DFT results

rock salt MgO, Sc_Mg-Ga_Mg associate, charge +1, spin 1/2, about C2v symmetry, nucleus: Mg with 6 O at 2.02 to 2.15 Å, 4.38 Å from the atom with the most spin, mean of 2 alike
functional: PBEsol on HSE06 geometries
remark: this charge is never the stable one
quadrupole coupling eQVzz/h of ²⁵Mg: -4.86 MHz
net spin on the atom (in its Voronoi cell): 0.010 electrons

alpha-Al2O3 [R-3c], Mg on Al's site next to Mg on Al's site, charge +1, spin 3/2, about C1 symmetry, nucleus: Mg with 6 O at 1.90 to 2.28 Å, part of the defect, 2.01 Å from the atom with the most spin
functional: r²SCAN on HSE06 geometries
remark: the ground state is unsure
quadrupole coupling eQVzz/h of ²⁵Mg: -7.28 MHz
net spin on the atom (in its Voronoi cell): 0.002 electrons